Ga vacancy with added 2 H near the interface of SiO2 on the polar faces of GaN, 3.3 Å into the GaN from interface 1, the Ga face, (0001), of GaN against SiO2
functional: DFT (r2SCAN)
remark: one site in one model; shallow levels aren't counted
q(E$_F$ = E$_{VBM}$), GaN: 0.00 e
most stable defect charge when the Fermi energy is at the bottom of the GaN conduction band: -1 e

reaction SiH3CH3* → CH3* + SiH3* on Si-terminated PtSi(011) (axes b < a < c) precovered with 6.3 Cl per nm², 1.58 nm² cell
functional: harmonic transition-state theory on optB88-vdW//rev-vdW-DF2
remark: the same calculation in rev-vdW-DF2 missed its lab check on clean surfaces' barriers; the surface itself rearranges; only an estimate, as no saddle converged
log10 of the rate constant of the forward reaction in s⁻¹ at 200 °C: -13.0
log10 of the rate constant of the forward reaction in s⁻¹ at 300 °C: -9.0
log10 of the rate constant of the forward reaction in s⁻¹ at 400 °C: -6.1
lg(k$_{rev}$/s⁻¹) at 300 °C, site-normalised, unit coverages: -3.7

Gd_Hf at the head-to-tail 90° (011) DW in o-Hf$_{0.5}$Zr$_{0.5}$O$_2$ (Pca21), a twin that exchanges b and c, by the operation (a,c,b), cations ordered in planes that alternate along a, charge -1, defect at (0, 0, 0) of the non-polar parent's cell, one defect per 75 Å² of wall, wall moving with oxygen staying in its cation tetrahedron
functional: LDA on r2SCAN+rVV10 geometries
remark: not checked against measurements; the periodic cell distorts the wall's potential step; the wall slides freely from some places; uncorrected for its images' field, which can attract the wall
overall energy barrier for the domain wall to pass the defect, easier direction: 0.296 eV
overall energy barrier for the domain wall to pass the defect, harder direction: 0.376 eV

a-HfO$_2$ with OH coverage of 6.7 nm⁻², Ta atom (bonded to 5 F, and to 2 O of the surface) of intact adsorbed TaF5, coverage 0.84 per nm²
functional: PBEsol ΔSCF on r2SCAN+rVV10 geometries
remark: its lab check passed, but had no case like this; one small patch, and a learned potential made the glass; its calibration, in a metal, may not carry over; less sure, as electrons probably drifted into a level that the hole pulls down; less sure for a transition metal in a compound
binding energy E$_b$ of the tantalum 4f7/2 level with respect to the vacuum level of the surface without adsorbates (calibrated to one measured line): 32.02 eV